Computed values

Compound, Case, Theory, Remark, s-orbital spin population in the atom's PAW sphere [electrons], np↑ − np↓ within the atomic PAW sphere [electrons], d spin density integrated over the atom's PAW sphere [electrons]
amorphous InGaZnO4 (cooled at 3 K/ps), "In atom (neighbours O at 2.10, 2.12, 2.17, 2.21 and 2.41 Å; nearest metal In at 3.18 Å; 2.02 Å from the defect) at an O vacancy (charge +1; the missing O was bonded to 2 In and 1 Zn; nearest metals Zn at 1.9 Å, In at 2.0 Å, In at 2.0 Å, Ga at 3.3 Å and Zn at 3.6 Å)", r2SCAN meta-GGA, a learned potential made the glass; this form is never the stable one in HSE06, 0.043, 0.027, 0.007